At the r²SCAN + T-matrix and Boltzmann transport level, In-site Sc in zinc blende InP (space group F-43m, no. 216) (charge state 0, 1×10²⁰ defects per cm³) (remark: this method missed its lab check) shows a lattice thermal conductivity at 300 K (with only the defect's mass change) of 38.9 W/(m K) and a lattice thermal conductivity at 300 K (with only the defect's force-constant change) of 35.5 W/(m K).
According to r²SCAN+rVV10, a free-standing (110) film of 8 cation layers cut from zinc blende (F-43m) GaN (indexed on a 4.5 × 4.5 × 4.5 Å cell, bare) (remark: not checked against measurements; rough) has an energy of a triplet state above the singlet of 3.2 eV.
At the HSE06 (partly with r²SCAN force constants) + T-matrix and Boltzmann transport level, Sn-site Li in tetragonal rutile O2Sn (defect charge -3, conc. 1E20 cm-3, temp. 300 K, relaxation-time approx., w/o free-carrier scattering) (remark: the same calculation in r2SCAN missed its lab check on dopants that give free carriers; the defect's scattering is probably a little low) shows a phonon frequency (below which 50% of the heat is carried) of 2.3 THz and a phonon mean free path (below which 50% of the heat is carried) of 80 nm.
At the r²SCAN level, an O atom (bonded to 4 In at 2.14 to 2.28 Å) in amorphous In-Ga-Zn oxide (In:Ga:Zn = 4:2:3) (defect-free, quenched sample 4) (remark: such values missed their lab check; a learned potential made the glass) shows a quadrupole coupling C_Q of ¹⁷O of 2.18 MHz and a field-gradient asymmetry η of 0.54.
According to r²SCAN-D4/SMD//B3LYP-D4, Si(GeH3)F2-H + H2O (aqueous Si-H cleavage, SiGe cluster model) (microsolvated by 3 additional waters, in pure water, associative channel) (remark: this method missed its lab check) has a Gibbs energy of the reactant complex relative to the separated reactants (25 °C) of 18.8 kJ/mol, a Gibbs energy of the first transition state relative to the separated reactants (Si-O forms and 2 H transfers, 25 °C) of 35.7 kJ/mol, a Gibbs energy of the intermediate relative to the separated reactants (adduct, 25 °C) of 20.0 kJ/mol, a Gibbs energy of the second transition state relative to the separated reactants (Si-H breaks and H transfer, 25 °C) of 41.2 kJ/mol and a Gibbs energy of the product complex relative to the separated reactants (25 °C) of -91.0 kJ/mol.
According to r²SCAN + T-matrix and Boltzmann transport, Si-site vanadium in β-CSi (1×10²⁰ cm⁻³ of defects in the +1 charge state, neglecting phonon-carrier scattering) (remark: this method missed its lab check on dopants that give free carriers; the defect's scattering is probably a little low) has a mean phonon-defect scattering rate (2 THz) of 0.15 ns⁻¹, a mean phonon-defect scattering rate (3 THz) of 0.85 ns⁻¹, a mean phonon-defect scattering rate (4 THz) of 3.1 ns⁻¹, a mean phonon-defect scattering rate (6 THz) of 35 ns⁻¹, a mean phonon-defect scattering rate (8 THz) of 140 ns⁻¹ and a mean phonon-defect scattering rate (12 THz) of 61 ns⁻¹.
According to r²SCAN, a Ga dangling bond (backed by three As) with added OH near the interface of Al2O3 on In0.5Ga0.5As(110) (depth 0.8 Å in In0.5Ga0.5As, interface 2 = lower (110) In0.5Ga0.5As face meeting Al2O3) (remark: one site in one model; shallow levels aren't counted; a lower structure may be missing; the passivant also bonds to other atoms; includes a wider rearrangement of the stack) has a stable charge across the gap of In0.5Ga0.5As of 0.00 e.
At the transition-state theory on rev-vdW-DF2//r²SCAN+rVV10 level, bis(ethylcyclopentadienyl)ruthenium adsorbed on a full inhibitor layer of trimethoxy(propyl)silane (bound by Si(nPr)(OMe)3 + H* → SiC5H13O2* + CH4O; 2.5 per nm²), less one molecule per cell, on amorphous HfO2 with 6.7×10¹⁴ OH/cm² (1.19 nm² surface unit cell) (remark: not checked against measurements; one patch of a glass that a learned potential made; with estimated vibrations) shows a Arrhenius activation energy of molecular desorption (250 °C) of 0.79 eV, a log10 of the rate constant of molecular desorption in s⁻¹ (150 °C) of 8.9, a log10 of the rate constant of molecular desorption in s⁻¹ (250 °C) of 10.7 and a log10 of the rate constant of molecular desorption in s⁻¹ (350 °C) of 11.9.